Computed values

revPBE run on monoclinic HgCd₂BeSe₄ (Pm, No. 6) finished: me* = 0.08 m_0
revPBE run on tetragonal HgAgO (P4/mmm, No. 123), at 2.5 GPa finished: electronic density of states near the Fermi level (within about 0.2 eV) = 0.396 states/eV per atom, Fermi-surface average of vF = 5.601 10⁵ m/s
DFT (PBEsol) run on rhombohedral Al₃InO₆ (R3̄, No. 148), at the lattice parameters of InGa₃O₆ finished: ⟨dNN⟩ = 1.962 Å, average distance from the Al site to its 6 nearest neighbors = 2.009 Å
DFT (PBEsol) run on ZrSi (P63/mmc), +1.6% biaxial strain in the (0001) plane (remark: doubtful: the k-mesh, or the interpolation on it, may be too coarse) finished: electronic density of states near the Fermi level (within about 0.2 eV) = 0.349 states/eV per atom, Fermi-surface average of vF = 4.125 10⁵ m/s